Calculated properties

- bare cubic TaN(100), distorted versus amorphous SiO2 with 4.1 OH per nm², initial uptake of (cyclopentadienyl)trimethoxohafnium with no inhibitor, under 10 Pa of precursor: transition-state theory on rev-vdW-DF2//r²SCAN+rVV10 (no better than guessing on published processes) (remark: this method missed its lab check on sticking probabilities; first steps on ideal surfaces, not a film's selectivity; one patch of a glass that a learned potential made; the slab has a lower form; this approach missed its lab check on selectivity; uptake on TaN(100) may be too high) log₁₀ of the uptake selectivity ratio, TaN(100) over SiO$_2$, at 150 °C 0.0, log₁₀ of the uptake selectivity ratio, TaN(100) over SiO$_2$, at 250 °C 0.3, log₁₀ of the uptake selectivity ratio, TaN(100) over SiO$_2$, at 350 °C 1.6